Task: estimate the HSE06 on r2SCAN+rVV10 geometries result for wz-AlN:Sr,Ti with 4.17% Sr and 4.17% Ti as percentages of all cation sites (fully relaxed Al44Sr2Ti2N48 supercell, one special quasi-random structure) (remark: this method missed its lab check).
Answer: computed band gap (counting any defect levels) 3.9 eV

Task: estimate the LDA result for tetragonal ZrO2:Ca,W (P42/nmc, 3.12% Ca and 3.12% W relative to all cations) (fully relaxed Zr30CaWO64 supercell, one special quasi-random structure) (remark: not checked against measurements).
Answer: computed band gap (counting any defect levels) 2.8 eV

Task: estimate the HSE06 on r2SCAN+rVV10 geometries result for wurtzite AlN with Zr on 6.25% of the cation sites and compensating vacancies on 2.08% of the cation sites ((0001) film at 0% biaxial strain, one quasi-random Al44Zr3N48 cell, uniform polarization reversal through the layered hexagonal structure).
Answer: computed band gap (at the transition state) 3.6 eV

Task: estimate the rev-vdW-DF2 result for a bilayer of GaSe-type Ga2SSe (Se-Ga-Ga-S from the bottom) on HfS2 in AbC BaaB stacking (site order bottom to top, uppercase = anion, coherently strained layers) (remark: not checked against measurements).
Answer: computed band gap 0.7 eV

Task: estimate the GGA-PBEsol result for monoclinic ZrO2, space group P21/c, with Sn substituted on 6.25% of the cation sublattice (epitaxially strained to the (111) plane of the polar phase at -2% biaxial strain, in its own lowest-energy orientation, single Zr30Sn2O64 SQS) (remark: not checked against measurements; the monoclinic phase is strongly distorted).
Answer: computed band gap (counting any defect levels) 3.9 eV

Task: estimate the HSE06 on r2SCAN+rVV10 geometries result for (K,Ta)-substituted perovskite BaTiO3 with 2 K_Ba and 2 Ta_Ti in a 8-f.u. cell (single SQS, zero stress, space group Cm) (remark: not checked against measurements).
Answer: computed band gap 3.7 eV

Task: estimate the HSE06 on r2SCAN+rVV10 geometries result for polar orthorhombic (Pca21) Hf0.5Zr0.5O2 with La on 6.25% of the cation sites and P on 6.25% of the cation sites (all stresses relaxed to zero, one SQS model Hf14Zr14La2P2O64, homogeneous (not domain-wall) switching with polar and spacer layers swapped) (remark: the polar phase is strongly distorted; a more distorted form of the stress-free polar phase is lower).
Answer: computed band gap (at the transition state) 5.4 eV

Task: estimate the optB86b-vdW result for a 6-layer stack of BN in Ab Bc Ca Ab Ca Ab stacking (stacking listed bottom to top, anions in uppercase) (remark: not checked against measurements).
Answer: computed band gap 4.0 eV

Task: estimate the HSE06 on r2SCAN+rVV10 geometries result for polar orthorhombic (Pca21) HfO2 with Sr on 6.25% of the cation sites and compensating vacancies on 3.12% of the O sites ((111) film at 0% biaxial strain, one quasi-random Hf30Sr2O62 cell, uniform polarization reversal with oxygen crossing the cation planes, through Pbcm).
Answer: computed band gap (at the transition state) 5.0 eV

Q: What does HSE06 on r2SCAN+rVV10 geometries give for wz-GaN:Be,Sn with 12.5% Be and 12.5% Sn as percentages of all cation sites (zero stress, single Ga36Be6Sn6N48 SQS, lowest-energy unconstrained switching path found, 48 f.u. reversed)?
A: The computed band gap (at the transition state) is 2.3 eV.

Task: estimate the HSE06 on r2SCAN+rVV10 geometries result for a vdW heterobilayer (top layer MgCl2, bottom layer PtSe2, 0° twist, AbC BcA stacking) (site order bottom to top, uppercase = anion, coherently strained layers) (remark: not checked against measurements).
Answer: computed band gap 1.9 eV

Task: estimate the DD-PBE0 on r2SCAN+rVV10 geometries result for rutile TiO2 with 1 Nd for Ti and 1 Ta for Ti in 16 formula units (lowest arrangement found, stress-free, space group Cm) (remark: not checked against measurements; the rutile cell is partly reconstructed; the rutile cell can't hold a distortion that may lower it; 4f levels left out).
Answer: computed band gap 3.1 eV

Q: What does HSE06 on r2SCAN+rVV10 geometries give for polar orthorhombic (Pca21) ZrO2 with In on 6.25% of the cation sites and compensating vacancies on 1.56% of the O sites (epitaxially strained to the (001) plane of the polar phase at +2% biaxial strain, in its own lowest-energy orientation, single Zr30In2O63 SQS) (remark: not checked against measurements)?
A: The computed band gap (counting any defect levels) is 5.0 eV.

Q: What does GGA-PBEsol give for tetragonal (P42/nmc) Hf0.5Zr0.5O2 with Lu on 6.25% of the cation sites and compensating vacancies on 1.56% of the O sites (clamped to the polar phase's (111) plane at +2% biaxial strain, in its own lowest orientation, one quasi-random Hf15Zr15Lu2O63 cell) (remark: not checked against measurements; the tetragonal cell is distorted, and is tetragonal only on average)?
A: The computed band gap (counting any defect levels) is 3.9 eV.

Q: What does r2SCAN+rVV10 give for wurtzite ZnS with Mg on 33.3% of the cation sites (stress-free, one quasi-random Zn32Mg16S48 cell) (remark: the same calculation in HSE06 missed its lab check)?
A: The computed band gap (counting any defect levels) is 3.1 eV.

Q: What does HSE06 on r2SCAN+rVV10 geometries give for an antiparallel bilayer of H-WTe2 on PtS2 in AbC AcA stacking (site order bottom to top, uppercase = anion, coherently strained layers) (remark: not checked against measurements)?
A: The computed band gap is 1.0 eV.

Q: What does HSE06 on r2SCAN+rVV10 geometries give for wz-AlN:Ga,Gd with 4.17% Ga and 4.17% Gd as percentages of all cation sites (σ = 0, Al44Ga2Gd2N48 SQS (one configuration), homogeneous P reversal, wurtzite → h-BN-like → inverted wurtzite) (remark: 4f levels left out)?
A: The computed band gap (at the transition state) is 4.2 eV.

Task: estimate the HSE06 on r2SCAN+rVV10 geometries result for Sr-Ta co-doped Pbcn HfO2 (6.25 cat.% Sr, 12.5 cat.% Ta) (fully relaxed Hf26Ta4Sr2O64 supercell, one special quasi-random structure) (remark: not checked against measurements).
Answer: computed band gap (counting any defect levels) 5.3 eV

Q: What does HSE06 on r2SCAN+rVV10 geometries give for ferroelectric Pca21-phase HfO2 with uncompensated V_O (3.12% of O sites) (constrained to polar-phase (001) (ε_biaxial = -2%), own most stable orientation, Hf32O62 per cell) (remark: not checked against measurements)?
A: The computed band gap (counting any defect levels) is 2.2 eV.

Task: estimate the LDA result for layered hexagonal (held flat) AlN with Fe on 8.33% of the cation sites (stress-free, one quasi-random Al44Fe4N48 cell) (remark: the same calculation in HSE06 missed its lab check; a structure wasn't relaxed in its final electronic state).
Answer: computed band gap (counting any defect levels) 0.0 eV

Q: What does GGA-PBEsol give for antipolar orthorhombic Pbca Hf0.5Zr0.5O2 with a gadolinium cation fraction of 12.5% and a compensating oxygen-vacancy concentration of 3.12% of O sites (epitaxially strained to the (111) plane of the polar phase at 0% biaxial strain, in its own lowest-energy orientation, single Hf14Zr14Gd4O62 SQS) (remark: not checked against measurements; 4f levels left out)?
A: The computed band gap (counting any defect levels) is 3.7 eV.

Q: What does LDA give for Sr-doped monoclinic Hf0.5Zr0.5O2 (P21/c) with 3.12% of cation sites doped, charge-compensating O vacancies on 1.56% of O sites and uncompensated O vacancies on a further 1.56% (fully relaxed Zr16Hf15SrO62 supercell, one special quasi-random structure) (remark: not checked against measurements)?
A: The computed band gap (counting any defect levels) is 0.8 eV.

Task: estimate the GGA-PBEsol result for monoclinic P21/c HfO2 with 3.12% anion-site N doping and 1.56% of O sites vacant for charge compensation (constrained to polar-phase (001) (ε_biaxial = 0%), own most stable orientation, Hf32O61N2 per cell) (remark: not checked against measurements).
Answer: computed band gap (counting any defect levels) 3.6 eV

Q: What does HSE06 on r2SCAN+rVV10 geometries give for polar orthorhombic (Pca21) HfO2 with Eu on 12.5% of the cation sites and compensating vacancies on 3.12% of the O sites (stress-free, one quasi-random Hf28Eu4O62 cell, uniform polarization reversal with oxygen crossing the cation planes, through Pbcm) (remark: 4f levels left out)?
A: The computed band gap (at the transition state) is 4.8 eV.

Q: What does DD-PBE0 on r2SCAN+rVV10 geometries give for In-substituted BaZrO3 perovskite (2 In replacing Zr, 1 O vacancy, 8-f.u. cell) (lowest-energy ordering found, stress-free Pmm2 structure) (remark: not checked against measurements; its symmetry isn't settled)?
A: The computed band gap is 4.0 eV.

Q: What does HSE06 on r2SCAN+rVV10 geometries give for monoclinic HfO2, space group P21/c, doped with praseodymium (12.5% of cation sites) and containing 3.12% compensating oxygen vacancies (fully relaxed Hf28Pr4O62 supercell, one special quasi-random structure) (remark: not checked against measurements; 4f levels left out)?
A: The computed band gap (counting any defect levels) is 5.3 eV.